r²SCAN+SOC predicts that the (110) facet of LaZnAl (C2/m) (7.9 Å film) (remark: doubtful: it includes the strain energy of another functional's geometry) has a surface energy of 1.4 J m⁻².
HISS predicts that the (11-20) facet of MgBeZn2Te4 (P3m1) (6.4 Å film) (remark: doubtful: it includes the strain energy of another functional's geometry) has a surface energy of 0.3 J m⁻².
r2SCAN predicts that the (100) facet of FeCo5Zn2 (I4/mmm) (7.9 Å film) (remark: doubtful: it includes the strain energy of another functional's geometry) has a surface energy of 2.1 J m⁻².
LDA predicts that the (11-20) facet of Ti2RhNiSb2 (R3m) (10.5 Å film) (remark: doubtful: it includes the strain energy of another functional's geometry) has a surface energy of 1.6 J m⁻².
PBEsol predicts that the (001) facet of PtCu4 (I4/m) (7.4 Å film) has a surface energy of 1.9 J m⁻².
Stillinger-Weber (force field) gives the (11-20) facet of Cd2SSe (P3m1) (8.4 Å film) a surface energy of 0.8 J m⁻².
LDA gives the (001) facet of PuB12 (Fm-3m) (11.1 Å film) (remark: doubtful: it includes the strain energy of another functional's geometry) a surface energy of 4.2 J m⁻².
SevenNet-l3i5 (machine-learned potential) gives the (110) facet of ZrNbMn2 (Fm-3m) (4.4 Å film) a surface energy of 1.6 J m⁻².
PBEsol gives the (001) facet of ScPdSi (Pnma) (7.5 Å film) a surface energy of 2.0 J m⁻².
PET-MAD-S 1.6 (machine-learned potential) gives the (010) facet of HfTiGe4 (Amm2) (3.7 Å film) a surface energy of 1.5 J m⁻².
HISS predicts that the (010) facet of Lu2S2Te (Immm) (10.4 Å film) (remark: doubtful: it includes the strain energy of another functional's geometry) has a surface energy of 0.4 J m⁻².
PBEsol predicts that the (10-10) facet of PtAgBi2 (P-3m1) (7.7 Å film) has a surface energy of 0.7 J m⁻².
HSE06 gives the (100) facet of PbTi2O5 (Pmmn) (5.6 Å film) a surface energy of 0.8 J m⁻².
r2SCAN predicts that the (100) facet of Ti5MoCu2 (I4/mmm) (4.4 Å film) has a surface energy of 2.0 J m⁻².
MACE-MPA-0 (machine-learned potential) gives the (001) facet of orthorhombic CsMnO4 (Pnma) (7.9 Å film) a surface energy of 0.2 J m⁻².
vdW-DF3-opt2 predicts that the (010) facet of Si2CGe (Cm) (10.0 Å film) (remark: doubtful: it includes the strain energy of another functional's geometry) has a surface energy of 1.2 J m⁻².